Computed values

compound	space group	case	theory	remark	result
CoNiCu3	Cm	-	EAM (force field)	-	bulk modulus B 135 GPa
AuSnBi(110) slab	F-43m, no. 216	slab thickness = 9.7 Å	HSE06	doubtful: the k-mesh, or the interpolation on it, may be too coarse	E_vac − E_F 4.34 eV
Hf4MnRh3(110) slab	P4/mmm, no. 123	slab thickness = 6.8 Å	MACE-MPA-0 (machine-learned potential)	-	surface energy γ 1.62 J m⁻²
MnRu3(100) slab	Pmmn, no. 59	slab thickness = 8.3 Å	PBEsol	-	surface energy γ 2.89 J m⁻²
Ta5Nb2C7	R-3m, no. 166	-	rev-vdW-DF2	-	near-Fermi-level density of states (DOS, window half-width ≈ 0.4 eV) 0.328 states/eV per atom
L12 Au3Cu	-	nickel atom occupying a gold lattice site (NiAu), substitution level 1/24	r²SCAN	-	average bond length at the dopant site (12 nearest neighbors) 2.758 angstrom; relative change in volume per atom -1.506 %
Sc3Zr	P-6m2	(11-20) surface, 6.5 Å film	HSE06	-	near-Fermi-level density of states (DOS, window half-width ≈ 0.2 eV) 1.161 states/eV per atom
ordered Ba0.25Sr0.75Ir	Pm, no. 6	-	PET-OMat-S (machine-learned potential)	-	formation energy per atom -0.24 eV atom⁻¹
TaMnIr2	P4/mmm, no. 123	-	PBEsol	-	unit-cell parameter a 3.870 angstrom; length of lattice vector c 3.768 angstrom
AcZnAsO(100) slab	P4/nmm, no. 129	slab thickness = 8.3 Å	r²SCAN	-	electron affinity 2.37 eV
Au4AgCu2	Pbam, no. 55	lithium atom occupying a gold lattice site (LiAu) (12-fold site), substitution level 1/16	HSE06	-	near-Fermi-level density of states (DOS, window half-width ≈ 0.4 eV) 0.235 states/eV per atom
BaAl2Ge2	I4/mmm	-	LDA	-	near-Fermi-level density of states (DOS, window half-width ≈ 0.2 eV) 0.220 states/eV per atom
CaLaBi6	P4/mmm, no. 123	silicon atom occupying a bismuth lattice site (SiBi) (next to 8 Bi and 4 Ca), substitution level 1/24	LDA	-	near-Fermi-level density of states (DOS, window half-width ≈ 0.4 eV) 0.582 states/eV per atom
ZrNbSn	I4/mmm, no. 139	-	HSE06	doubtful: it includes the strain energy of another functional's geometry	formation energy per atom -0.51 eV atom⁻¹
In2Ga6As2Bi3Sb3	C2	-	PBEsol	-	V/N 29.5 A^3/atom
Y8O3N	C222	-	LDA	-	near-Fermi-level density of states (DOS, window half-width ≈ 0.4 eV) 0.733 states/eV per atom